Within DFT-r2SCAN, a cubic La₂InGa(110) slab (No. 225) (13.5 Å thin film) is found to have a mean distance to the nearest neighbour of 3.326 Å, a distance between the film's outermost nuclei of 11.17 Å and a shortest distance between two atoms of 3.276 Å.
a hexagonal Ti₃Ni₃Ge₂Si(101̄0) slab (No. 189) (10.7 Å thin film) was studied in DFT-PBEsol, where its surface energy equals 2.48 J/m2.
A (11-20) film of PtFeO₂ (film thickness ~8 Å, plane indexed on the ordered lattice, Ni replacing the outermost Fe atoms) was studied in HSE03 (remark: doubtful: the cells may be in different spin or electronic states, so their differences needn't come from the stated change), where its magnetic moment equals 0.39 μB/atom.
Silicon replacing germanium (Si_Ge) (4-fold site) in tetragonal BaIrGe₃ (No. 107) (1-in-15 replacement) was studied in optB88-vdW, where its density of states within about 0.4 eV of the Fermi level equals 0.386 states/eV per atom.
Within DFT-HSE06, cubic PdTl₂Cl₆ (No. 225) is found to have a calculated smallest direct gap of 2.277 eV.
a cubic Hf₆In₂S(111) slab (No. 225) (10.5 Å thin film) was studied in DFT-HSE06, where its calculated band gap equals 0.00 eV.
tetragonal SrCaCu₄O₄ (No. 119) was studied in AM05, where its electron effective mass equals 0.41 m_e.
A (100) film of CuBiO₃ (film thickness ~10 Å, plane indexed on the ordered lattice, As replacing the outermost Bi atoms) was studied in DFT-HSE06, where its electron affinity equals 6.60 eV.
Within DFT (LDA), CoO8Cl2 (R-3) is found to have a magnetic moment of 0.27 μB/atom.
Within vdW-DF, cubic IrCo₂Ga (No. 216) is found to have a magnetic moment of 0.84 μB/atom.
a tetragonal BaRuP(100) slab (No. 129) (6.0 Å thin film) was studied in HSEsol+SOC (remark: doubtful: it includes the strain energy of another functional's geometry), where its surface energy equals 1.11 J/m2.
A neutral Y vacancy (site 1 of 2) in Y3Sc2AlN6 (C2/m) (36-atom cell) was studied in DFT-r2SCAN, where its mean outward shift of the defect site's first shell of neighbours equals 0.160 Å and its largest shift of a host atom equals 0.298 Å.
Within PBEsol+DMFT, a sheet of VOF3 (Cmc21) (1 layer) is found to have a calculated band gap of 3.81 eV.
trigonal Al₅InAs₆ (No. 157) was studied in HISS, where its calculated band gap equals 2.56 eV.
monoclinic Sr₂Pt₂Sn (No. 15) was studied in HISS, where its calculated band gap equals 0.00 eV.
Within DFT-r2SCAN, a neutral Pd vacancy (site 2 of 4) in Pd9AuSn2 (P4/mmm) (24-atom cell, from the pure elements) is found to have a formation energy of 1.00 eV.
an orthorhombic Y₂Ni₃B₆(010) slab (No. 65) (8.6 Å thin film) was studied in DFT-r2SCAN, where its surface energy equals 2.90 J/m2.
Within DFT-HSE06, the (0001) surface of NiSnO3 (R-3) (9.2 Å film) is found to have a magnetic moment of 0.40 μB/atom.
Within optB88-vdW, monoclinic La₃Ir₇Pd₂ (No. 12) is found to have a density of states within about 0.4 eV of the Fermi level of 0.829 states/eV per atom.
A neutral sulfur vacancy defect (Vac_S) (next to 3 Hg and 1 Zn) in tetragonal CdHg₆ZnS₈ (No. 111) (32-atom supercell, referenced to the pure elements) was studied in MACE-MPA-0 (machine-learned potential), where its formation energy equals 1.52 eV.
Within PET-OMat-S (machine-learned potential), triclinic Sr₄Ca₄MgAg₃ (No. 1) (remark: doubtful: the cell and its end members may not have kept one structure) is found to have an energy of mixing from SrCaAg and SrCaMg in the C2/m structure of 1.506 meV/atom.
Within mBEEF, palladium replacing tantalum (Pd_Ta) (site 1 of 2) in 6R-TaS₂ (1-in-8 replacement) is found to have a density of states within about 0.4 eV of the Fermi level of 0.536 states/eV per atom.
Within r²SCAN+D3(BJ), a tetragonal KLi₂F₃(100) slab (No. 139) (3.8 Å thin film) is found to have an ionization potential of 7.55 eV.
Within r²SCAN+D3(BJ), a neutral zinc vacancy defect (Vac_Zn) (site 1 of 4) in trigonal Mg₃CdZn₄O₈ (No. 156) (cell size N_atoms = 48) (remark: doubtful: the moment doesn't fit the electron count, so bands are partly filled on this k-mesh) is found to have a net spin moment of the cell of 1.837 μB and a largest spin moment on one atom of 0.349 μB.